According to DFT-r2SCAN, Bi substituting for Ta in a sheet of Hf2TaSSe5 (1 in 5) has an a of 3.709 Å, a length of lattice vector b of 19.36 Å, a distance between the outermost atomic planes of 3.304 Å, a ⟨d_NN⟩ (dopant site, 6-fold coordination) of 2.862 Å and a relative variation of the area per atom of 3.277 %.
At the r²SCAN+SOC level, Zr at the Hf position (Zr_Hf) in Nb₂HfC₂ in C2/m, no. 12 (1 in every 7 substituted) shows a D(E) averaged from about 0.4 eV below to about 0.4 eV above E_F of 0.313 states/eV per atom.